Computed values

## trigonal ordered Cd₀.₅Zn₀.₅ZrN₂ (space group P3m1, #156)
HSE06 hybrid DFT results
calculated band gap: 2.87 eV

## Co(IO3)2 (space group P3)
r2SCAN+U results
density: 5.22 g/cm3
energy above the convex hull of competing phases: 17 meV atom⁻¹
experimental value: Co(IO3)2 (phase not stated): density 5 g/cm³ (292 K)

## monoclinic ordered Mg₀.₅Zn₀.₅BeO₂ (space group Pc, #7)
r2SCAN meta-GGA results
E_f: -2.58 eV atom⁻¹

## orthorhombic CrO₆Ti₂ (space group Pmma, #51)
r2SCAN meta-GGA results
remark: the magnetic order is undecided
total magnetic moment per atom: 0.22 μ_B/atom

## D019 Co₃Pt
r2SCAN meta-GGA results
maximum local magnetic moment: 2.05 μ_B
J_s: 1.47 T
abs((N_↑ − N_↓)/(N_↑ + N_↓)) at E_F: 43 %
min(E_non-FM) − E_FM: 98 meV per magnetic atom
experimental value: saturation magnetisation 1.382 T (hexagonal)

## orthorhombic BCsP₄Si₃ (space group Pbcm, #57)
vdW-DF-cx results
atomic volume: 23.0 Å³/atom

## rhombohedral C₁₁Ta₅Y₆ (space group R3̄m, #166)
r2SCAN meta-GGA results
atomic volume: 13.4 Å³/atom

## NaCl-type barium sulfide
the study of doping limits (r2SCAN+rVV10, against HSE06's band edges) results
p-type Fermi-level pinning energy above the valence-band maximum: -0.17 eV
depth of the n-type pinning level below the bottom of the conduction band: -1.64 eV

## orthorhombic CaCs₃H₅ (space group Immm, #71)
r2SCAN+rVV10 results
rigidity modulus: 8 GPa
Young's modulus: 21 GPa

## trigonal Be₈OsV₃ (space group P3m1, #156)
r2SCAN meta-GGA results
density: 6.06 g/cm3
energy above the convex hull of competing phases: -22 meV atom⁻¹
E_coh: 4.77 eV atom⁻¹
total DOS at the Fermi energy: 0.39 per eV per atom

## trigonal CLu₂ (space group P3̄m1, #164)
r2SCAN+D4 results
atomic volume: 20.6 Å³/atom

## orthorhombic B₈BiHf₄Ta₂Tl (space group Imm2, #44)
r2SCAN meta-GGA results
total magnetic moment per atom: 0.00 μ_B/atom